Computed values

elementary step CH<sub>3</sub>OH* → CH<sub>3</sub>* + OH* over Mo(321) in the presence of 3.6 preadsorbed N(CH<sub>3</sub>)<sub>2</sub> species per nm², simulation cell of 1.11 nm² in the surface plane by harmonic transition-state theory on RPBE//rev-vdW-DF2 (remark: the reactant is unbound in this method, so this means little) → decadic logarithm of the forward rate coefficient in s⁻¹ at 200 °C 4.5, decadic logarithm of the forward rate coefficient in s⁻¹ at 300 °C 6.0, decadic logarithm of the forward rate coefficient in s⁻¹ at 400 °C 7.1
adsorbed H<sub>2</sub>O → adsorbed OH + adsorbed H on Ru(10-15) bearing 1.2 adsorbed chd per nm², 1.69 nm² cell, chd: 1,3-cyclohexadiene by harmonic transition-state theory on RPBE//rev-vdW-DF2 → decadic logarithm of the forward rate coefficient in s⁻¹ at 200 °C 7.0, decadic logarithm of the forward rate coefficient in s⁻¹ at 300 °C 8.0, decadic logarithm of the forward rate coefficient in s⁻¹ at 400 °C 8.7, log10 of the reverse reaction rate per site in s⁻¹ at unit coverages and 300 °C 0.9
the reaction Cu(hfac)(cod)* → Cu(hfac)* + cod* on Al-terminated θ-CuAl2(001) precovered with 13.7 H per nm², 1.83 nm² cell, cod: 1,5-cyclooctadiene, hfac: hexafluoroacetylacetonate by harmonic transition-state theory on RPBE//rev-vdW-DF2 (remark: the surface itself rearranges; the layer rearranges into a higher form than its reference, and a lower one may exist; an adsorbed state may be short-lived; it may split as it lands; the barrier may be too high, as the path starts above the reactants' lowest state; may include a further rebuilding of the surface; the path may rise further; only an estimate, as no saddle converged; may be too fast, as any rise to the separated fragments isn't counted; further bonds break past the saddle) → decadic logarithm of the forward rate coefficient in s⁻¹ at 200 °C 1.6, decadic logarithm of the forward rate coefficient in s⁻¹ at 300 °C 3.5, decadic logarithm of the forward rate coefficient in s⁻¹ at 400 °C 4.9
ligand dissociation step (cyclo[C(CHCH<sub>3</sub>)CHCHCHCH])Ir(CHD)(ad) → cyclo[C(CHCH<sub>3</sub>)CHCHCHCH](ad) + Ir(CHD)(ad) on the (211) facet of Ir, chd: 1,3-cyclohexadiene by harmonic transition-state theory on r²SCAN+rVV10//rev-vdW-DF2 (remark: the same calculation in rev-vdW-DF2 missed its lab check on barriers; an adsorbate's ring lies on the surface, and has nearly left its metal; an earlier saddle may be higher; no saddle, and the path may rise further) → decadic logarithm of the forward rate coefficient in s⁻¹ at 200 °C 11.6, decadic logarithm of the forward rate coefficient in s⁻¹ at 300 °C 11.8, decadic logarithm of the forward rate coefficient in s⁻¹ at 400 °C 11.9
loss of a C atom from CHCCHCH(O)CCHC* to the Rh(100) surface, leaving CHCCH(O)CHCCH* + C* by harmonic transition-state theory on rev-vdW-DF2 (remark: this method missed its lab check on barriers) → decadic logarithm of the forward rate coefficient in s⁻¹ at 200 °C 3.9, decadic logarithm of the forward rate coefficient in s⁻¹ at 300 °C 5.6, decadic logarithm of the forward rate coefficient in s⁻¹ at 400 °C 6.7, log10 of the reverse reaction rate per site in s⁻¹ at unit coverages and 300 °C -3.5
the reaction SiBrCl2* → SiBrCl* + Cl* on Si-terminated HfSi(210) (axes b < c < a) by harmonic transition-state theory on rev-vdW-DF2 (remark: this method missed its lab check on barriers) → decadic logarithm of the forward rate coefficient in s⁻¹ at 200 °C 11.7, decadic logarithm of the forward rate coefficient in s⁻¹ at 300 °C 11.9, decadic logarithm of the forward rate coefficient in s⁻¹ at 400 °C 12.0, log10 of the reverse reaction rate per site in s⁻¹ at unit coverages and 300 °C 8.3
the reaction MoI4* + H* → MoI3* + HI* on Mo/Si-terminated tetragonal MoSi2(110) by harmonic transition-state theory on r²SCAN+rVV10//rev-vdW-DF2 (remark: the same calculation in rev-vdW-DF2 missed its lab check on barriers; no saddle, and the path may rise further) → log10 k<sub>fwd</sub> (s⁻¹ per site, unit coverages) at 200 °C -5.0, log10 k<sub>fwd</sub> (s⁻¹ per site, unit coverages) at 300 °C -1.6, log10 k<sub>fwd</sub> (s⁻¹ per site, unit coverages) at 400 °C 0.7, log10 of the reverse reaction rate per site in s⁻¹ at unit coverages and 300 °C 13.1
step Si(CH<sub>3</sub>)<sub>2</sub>(CHCH<sub>2</sub>)* → Si(CH<sub>3</sub>)<sub>2</sub>* + CH<sub>2</sub>CH* on the (001) surface of η2-CuAl (b < c < a) with Al/Cu termination by harmonic transition-state theory on optB88-vdW//rev-vdW-DF2 (remark: the same calculation in rev-vdW-DF2 missed its lab check on barriers) → decadic logarithm of the forward rate coefficient in s⁻¹ at 200 °C -3.1, decadic logarithm of the forward rate coefficient in s⁻¹ at 300 °C 0.1, decadic logarithm of the forward rate coefficient in s⁻¹ at 400 °C 2.3, log10 of the reverse reaction rate per site in s⁻¹ at unit coverages and 300 °C 5.6